We ran r²SCAN on NaLiCrF5 (space group P-1) and found that its total magnetic moment per atom is 0.4 Bohr magnetons per atom.
When Ba2SnTiO6 (space group P4/mmm) (+1% uniaxial strain along [100]) is calculated with GW (G0W0 from PBE), the computed band gap is 3.4 eV.
We ran GGA-PBE on GdPtHgCd (space group F-43m) and found that its C12 is 75.51 GPa, its C44 is 19.44 GPa and its largest on-site spin moment is 6.970 μ_B.
When AuCu6 (space group R-3m) is calculated with RPBE, the mean atomic volume is 14 Å^3/atom.